DFT results

Calculations on La2CuPd5Ni4 (Cmmm) with r²SCAN (remark: doubtful: the cell and its end members may not have kept one structure) yield an alloy formation enthalpy from the P6/mmm parent compounds LaPd3Ni2 and LaCu3Ni2 of -13.12 meV/atom.